Calculated properties

We ran r2SCAN+rVV10//rev-vdW-DF2 on the reaction Rh(acac)(cod)* → Rh(acac)* + cod* on Rh(211) precovered with 4.5 Si per nm² (1.78 nm² cell, acac: acetylacetonate, cod: 1,5-cyclooctadiene) (remark: the same calculation in rev-vdW-DF2 missed its lab check on clean surfaces' barriers; DFT didn't follow the whole path; the slab's lower magnetic state isn't used) and found that its transition-state energy relative to the adsorbed reactant is 1.18 eV and its transition-state energy referenced to the vapour-phase reactant is -2.84 eV.